With PET-OMat-S (machine-learned potential), we obtain for W substituting for Ti in TiCoNiGa in F-43m (1 in 8) a substitution energy of 1.84 eV.
With DFT-PBEsol, we obtain for the Ti_{Lu} defect in LuAG (Al₅Lu₃O₁₂) (1 in 12) a substitution energy of 2.95 eV.
Calculations on the Pt_{Zr} defect in ZrO₂ in P4₂/nmc, #137 (1 in 16) with DFT-HSE06 yield a substitution energy of 10.34 eV.
With DFT (LDA), we obtain for the S_{Br} defect in HPbSeBr in C2/m, #12 (1 in 6) (remark: doubtful: it includes the strain energy of another functional's geometry) a substitution energy of 2.07 eV.
With DFT-r2SCAN, we obtain for boron at the zinc position in O4SiZn2 phase II (1 in 12) (remark: doubtful) a substitution energy of 1.69 eV.
Calculations on the Ga_{Ge} defect (site 1 of 6) in Ge₁₁Si in C2, #5 (1 in 44) with DFT-r2SCAN (remark: doubtful) yield a substitution energy of -0.08 eV.
Calculations on the Pt_{Pd} defect in Ag₂PdY₃ in P4/mmm, #123 (1 in 4) with MACE-MPA-0 (machine-learned potential) yield a substitution energy of -0.72 eV.
With DFT-PBEsol, we obtain for the Te_{W} defect in beta-WO₃ in Pbcn, #60 (1 in 8) (remark: doubtful: the cell isn't fully relaxed) a substitution energy of 5.58 eV.
Calculations on the As_{N} defect (site 2 of 2) in Nb₆CN₂ in P312, #149 (1 in 6) with SevenNet-l3i5 (machine-learned potential) yield a substitution energy of 3.29 eV.
With MACE-MPA-0 (machine-learned potential), we obtain for Sn substituting for Ge in Cu2GeS3 in Imm2 (1 in 5) a substitution energy of 0.00 eV.
Calculations on the Zn_{Tl} defect in AlTl₂F₅ in Cmcm, #63 (1 in 8) with DFT (LDA) (remark: doubtful: it includes the strain energy of another functional's geometry) yield a substitution energy of 2.17 eV.
Calculations on the Ru_{Cu} defect in SnHgCu₂Te₄ in I4̄2m, #121 (1 in 8) with PET-OMat-S (machine-learned potential) yield a substitution energy of 1.59 eV.